- Er3CuAl3Sn2 in P-62m, (10-10) surface: DFT-r2SCAN vacuum work function 3.38 eV
- S8O in Pca2_1, (110) facet: r2SCAN+rVV10 γ_surf 0.14 J/m2
- Zn2Ni3SbO8 in C2/m: DFT-HSE06 mean atomic volume 10.7 Å³/atom
- Ta3Al2N in P4132, (211) surface: r2SCAN+rVV10 vacuum work function 3.92 eV
- LaUO4 in Fddd: DFT-r2SCAN (remark: the magnetic order is undecided) magnetic moment per atom 0.17 Bohr magnetons per atom
- Sr2As in I4/mmm: DFT-r2SCAN density ρ 4.21 g/cm3, E_compound − E_competing phases 88 meV/atom, E_coh per atom 3.20 eV per atom, electronic DOS g(EF) 0.24 per eV per atom
- Zr6Ni23 in Fm-3m: r2SCAN+rVV10 E_f -0.34 eV per atom
- ordered SrSe0.5S0.5 in R-3m: DD-r2SCANH with spin-orbit coupling lowest direct band-to-band transition energy minus band gap in DD-r2SCANH 0.62 eV
- SrLa3MgAlO8 in Amm2, (111) surface: DFT-r2SCAN γ_surf 1.17 J/m2
- Ta2MoBe2 in P4/mbm, (301) facet: DFT-r2SCAN γ_surf 3.30 J/m2
- BaCuAs2 in Cmcm: r2SCAN+rVV10 magnetic moment per atom 0.00 Bohr magnetons per atom
- Ba2ZnSe3 in Pnma: r2SCAN+rVV10 density ρ 5.42 g/cm3, E_compound − E_competing phases -17 meV/atom, E_coh per atom 4.26 eV per atom
- InGa2N3 in Cmc21: DFT-HSE06 calculated bandgap 2.19 eV
- SrSc2Pt3 in Pnma, (102) surface: RPBE RPBE ΔE_ads(*H) -0.53 eV
- Sr3Al3Si2 in Cmcm: DFT-r2SCAN mean atomic volume 26.9 Å³/atom
- HfTe in P4/nmm, (001) facet: r2SCAN+rVV10 γ_surf 0.27 J/m2
- spiroffite-type Co2Te3O8, (001) facet: r2SCAN+rVV10 γ_surf 0.60 J/m2
- thortveitite (Sc2Si2O7) in C2/m: r2SCAN+rVV10 density ρ 3.41 g/cm3, E_compound − E_competing phases -34 meV/atom, E_coh per atom 6.92 eV per atom [experiment: density 3.39 g/cm³]
- Ca4PtGa3 in Amm2: DFT-r2SCAN density ρ 4.60 g/cm3, E_compound − E_competing phases 46 meV/atom, E_coh per atom 3.46 eV per atom, electronic DOS g(EF) 0.72 per eV per atom
- MgAl2GeN4 in I-42m: derived from HSE06, and from the study of doping limits (r2SCAN+rVV10, against HSE06's band edges) separation of the n-type and p-type Fermi-level pinning energies 1.12 eV
- Ti8Sb in I4/mmm: DFT-r2SCAN magnetic moment per atom 0.00 Bohr magnetons per atom
- Gd6WO12 in R-3, (0001) facet: DFT-r2SCAN ionization energy 5.83 eV
- Ba4Ir3O10 in P21/c: DFT-r2SCAN density ρ 8.38 g/cm3, E_compound − E_competing phases -7 meV/atom, E_coh per atom 5.38 eV per atom, electronic DOS g(EF) 0.24 per eV per atom
- Cu2MgSiTe4 in I-42m: r2SCAN+rVV10 Wulff shape elongation 1, degree of flatness of the equilibrium particle shape 1.18, area-weighted mean surface energy from the Wulff construction 0.53 J/m2, 5 nm particle formation energy -0.202 eV per atom, Wulff crystal sphericity 0.95
- Sr11CdV24O72 in Pm: DFT-HSE06 calculated SOC-corrected band gap 4.24 eV
- AgHg2AlTe4 in I-42m: DFT-HSE06 calculated min. direct gap 0.97 eV
- NiAuSn2 in P-3m1, (01-11) facet, non-spin-polarized: DFT (LDA) vacuum work function 4.77 eV
- La10Pb3Sb3 in P-62m: r2SCAN+rVV10 G 29 GPa, Young's modulus (Y) 73 GPa
- α-cristobalite GeO2 in P4_12_12: DFT-r2SCAN E_f -1.75 eV per atom [experiment: GeO2 (phase not stated): formation enthalpy -138.7 kcal/mol (crystalline)]
- La2Ni4ZnSi3 in P4mm: DFT-r2SCAN mean atomic volume 16.6 Å³/atom
- CaMg2P2 in P-3m1: DFT-HSE06 calculated min. direct gap 3.20 eV
- AcVO3 in Pm-3m: r2SCAN+rVV10 mean atomic volume 12.3 Å³/atom